First-principles data

[PBEsol] yttrium indium aluminum nitride (YInAlN3) in P3m1, no. 156: atomic volume = 11.7 Å^3/atom
[GLLB-SC] Mo2W2SeTe7 in Pm, no. 6, (1,1) superlattice (remark: doubtful): electron effective mass m* = 0.61 mₑ
[PBE] Co2NiPtGe2Si2 in Pmm2, no. 25, (1,1) superlattice (remark: doubtful): average DOS within approximately ±0.4 eV of the Fermi level = 0.478 states/eV per atom, spin polarization ratio near the Fermi energy = -22.96 %
[PBEsol] hafnium titanium niobium nitride (HfTiNbN3) in P3m1, no. 156: mass per unit volume = 9.603 g/cm^3, mean nearest-neighbour (NN) spacing = 2.164 Å, lattice constant a = 3.092 Å, lattice parameter c = 7.545 Å, average nearest-neighbor distance around Hf (CN = 6) = 2.206 Å